| crystal | symmetry | case | method | computed largest eigenvalue gap in the neighborhood of the Fermi level [eV] | computed occupied-unoccupied gap [eV] | measured |
|---|---|---|---|---|---|---|
| Ga$_3$AlN$_4$ | Amm2 | - | LDA | 2.384 | 2.384 | Al0.25Ga0.75N (alloy): optical gap 4.2 eV (film, nanostructure, 10 K, approximate absorption edge, waveguide layer in GaN quantum dot heterostructure, photoluminescence excitation) |
| NaLiTa$_2$O$_6$ | R3 | Nb dopant on a Ta site (site 1 of 2), site fraction 1/8 | r²SCAN | 3.711 | 3.711 | - |